Simulation summary

Na3MgIn3Cl8 (R-3m) | r2SCAN+rVV10 | electron density of states mass: 0.63 m_e | effective density of conduction states at 300 K: 1.2e+19 per cm³ | distance to the next conduction band: 0.53 eV | hole mass: 1.3 m_e | hole density of states mass: 2.5 m_e | effective density of valence states at 300 K: 1e+20 per cm³
Na3AsSO3·7H2O (P2_1) | r2SCAN | calculated least direct gap: 4.20 eV
Li2PuI6 (P-31m) | r2SCAN+rVV10 | net moment: 0.00 μB/atom
Li3MnTi2Se6 (P-1) | r2SCAN shifted to the HSE06 gap | refractive index at 589 nm (at 18° from a): 3.12 | refractive index at 589 nm (at 50° from b): 3.04 | refractive index at 589 nm (at 9° from c): 3.21
Bi3(Se2O5)(SeO3)3F (P2_1) | r2SCAN shifted to the HSE06 gap | refractive index at 589 nm (at 32° from a): 2.00 | refractive index at 589 nm (along b): 2.02 | refractive index at 589 nm (at 39° from c): 2.05
Sc3Ni2PdGa3 (P-62m) | r2SCAN | absorption of a small sphere in water (400 to 700 nm): 14 μm²/μm³ | absorption of a small sphere in water (700 to 1350 nm): 5.8 μm²/μm³
Nb2MoCo (P4/mmm) | r2SCAN with spin–orbit coupling | orbital moments (spins along c, Co): 0.063 μB | orbital moments (spins along a, Co): 0.063 μB
Na2MgMn2O6 (R-3) | HSE06 | calculated band gap: 3.85 eV